With HSE06@PBE, we obtain for a slab model of the (001) surface of sodium tetrathiophosphate (about 14 Å thick (on the ordered crystal's own axes), with O for the outermost S) an ionisation energy of 5.60 eV. Calculations on Cs3RbCl4 (cesium rubidium chloride) in Im-3m with DFT (r2SCAN) yield a me* of 0.41 m₀. With DFT-LDA, we obtain for a substitutional N impurity at the O site in a sheet of dithallium oxide (1 in 12) a calculated highest occupied to lowest unoccupied eigenvalue gap of 0.130 eV. Calculations on Ga5As3Sb2 in Cm with MACE-MPA-0 (machine-learned potential) yield a mean atomic volume of 26.1 Å³ per atom. With DFT (PBEsol), we obtain for the (001) facet of Sc4InN5 (scandium indium nitride) in I4/m (4.5 Å film) a ⟨dNN⟩ of 2.149 Å, a film thickness (nucleus to nucleus) of 2.508 Å and a closest atom–atom distance of 2.119 Å. Calculations on a substitutional Si impurity at the As site in As2CsF12K in P-1 (25% Si) with DFT-LDA yield a total spin moment per cell of 1 μB and a largest local magnetic moment (spin contribution) of 0.172 μB. Calculations on the (0001) rhombohedral cadmium metastannate surface (10.0 Å film) with vdW-DF-cx yield a conduction band minimum below the vacuum level of 4.69 eV. With DFT-LDA, we obtain for a substitutional P impurity at the Te site (site 3 of 9) in Bi2Sb4Te9 in P1 (1 in 18) a calculated largest gap near EF of 0.211 eV and a calculated highest occupied to lowest unoccupied eigenvalue gap of 0.000 eV. With GFN1-xTB (tight binding), we obtain for GeN8Si4Zr in Pm a Debye temperature from elastic constants of 519.7 K. With PET-OMat-S (machine-learned potential), we obtain for Ca2Sb (calcium antimonide) in I4/mmm a ΔEf of -0.87 eV/atom. Calculations on the Li-Ca compound LiCa in P4/mmm with DFT (r2SCAN) (remark: doubtful: it includes the strain energy of another functional's geometry) yield a ΔH_mix from the Fm-3m end members Ca and Li of 1.966 meV per atom. Calculations on CGe6Si in P3m1 with DFT (r2SCAN) (remark: doubtful) yield a density of states within about 0.2 eV of the Fermi energy of 0.054 states/eV per atom.